TPSS predicts that the Ru-Ag-Cu compound RuAg₂Cu₃ [P3m1, No. 156] has a magnetization M of 0.1 μB per atom.
DFT (PBEsol) gives the V-Cr-Fe compound VCrFe [P4/nmm, No. 129] a magnetization M of 0.5 μB per atom.
HSE06 hybrid DFT predicts that copper cobalt oxide (Cu₂CoO₃) [Pmmn, No. 59] (remark: doubtful) has a magnetization M of 0.2 μB per atom.
AM05+SOC predicts that CrAu4 [I4/m] (spins parallel) has a magnetization M of 0.7 μB per atom.
HSE06 hybrid DFT predicts that MnZrO3 [R3c] (-0.75% biaxial strain in the (0001) plane) has a magnetization M of 0.0 μB per atom.
r2SCAN meta-GGA predicts that the Mn-Au compound MnAu₅ [Amm2, No. 38] has a magnetization M of 0.0 μB per atom.
AM05 gives YMnTiSn2 [I-4m2] (remark: doubtful) a magnetization M of 0.3 μB per atom.
OFR2 predicts that the V-Ni compound V₅Ni [P6₃/mmc, No. 194] (on the lattice of Ta5Ni) (remark: doubtful) has a magnetization M of 0.1 μB per atom.
optB86b-vdW predicts that V₂Sn₂S₇Se [P3m1, No. 156] has a magnetization M of 0.2 μB per atom.
optPBE-vdW predicts that the Mn-Fe-Sn compound MnFeSn [Pnma, No. 62] has a magnetization M of 1.6 μB per atom.
r²SCAN+rVV10 gives manganese cadmium sulfide (MnCdS₂) [P4̄m2, No. 115] (on the lattice of MnCoS2) a magnetization M of 1.2 μB per atom.
HSE06 hybrid DFT gives Ru3Co4Sn2 [P-3m1] (remark: not the ground state; doubtful: this method may have relaxed the cell to another structure than the given one) a magnetization M of 1.2 μB per atom.
HSE06 hybrid DFT gives manganese(II) oxide (MnO) [R3̄m, No. 166] (-3.6% biaxial strain in the (0001) plane) a magnetization M of 0.0 μB per atom.
DFT (PBEsol) gives rubidium silver nickel fluoride (Rb₂AgNiF₆) [Fm3̄m, No. 225] a magnetization M of 0.1 μB per atom.
PBEsol+SOC predicts that the Sm-Co-Ga compound SmCoGa [P4/nmm, No. 129] has a magnetization M of 2.0 μB per atom.
r2SCAN meta-GGA gives the Cr-Pt-Ni compound CrPtNi₆ [P4/mmm, No. 123] a magnetization M of 0.3 μB per atom.